compound	space group	case	functional	mean atomic volume [Å3/atom]
SeOH2	Pca21	at 6 GPa	rev-vdW-DF2	9.9